DFT results

1. thermal ALD of Ru on Ru(0001) from Ru(PhEt)(chd), then O2, then H2, doses: 10 Pa for 2 s then 100 Pa for 10 s then 100 Pa for 10 s, with 5 s purges, PhEt: ethylbenzene, chd: 1,3-cyclohexadiene: a mean-field microkinetic model on RPBE//rev-vdW-DF2 (worse than guessing on published processes) (remark: this model missed its lab check; the model has no sink for the precursor's carbon, so any that stays limits growth; no growth of Ru; that may be false, as this functional puts deposition too far uphill) net Ru gain per ALD cycle at a substrate temperature of 200 °C 0.00 atoms/nm², net Ru gain per ALD cycle at a substrate temperature of 300 °C 0.00 atoms/nm²